First-principles data

compound	case	functional	remark	integrated IR absorption intensity per cell, polarised along the surface normal [km/mol]
amorphous SiO2 with 4.1 OH per nm²	band of the antisymmetric deformation of CH3 bonded to Si (4 modes per cell) at the reacting site after the step O-H* + SiMe3(NEt2) → O-SiMe2(NEt2)* + CH4, 1.5 nm² cell	r2SCAN+rVV10	not checked against measurements; one small patch, and a learned potential made the glass; the product may have lower forms	7.1